With PET-OMat-S (machine-learned potential), we obtain for a (110)-oriented half-Heusler BiPtLu surface (film 9.2 angstroms in thickness) a surface energy of 0.93 J/m2. With PBE+D3, we obtain for Si substituting for P (next to 2 Al and 2 Ga) in Al5Ga3P8 (space group #156) (1/16 substitution) (remark: doubtful: it includes the strain energy of another functional's geometry) a substitution energy of 2.23 eV.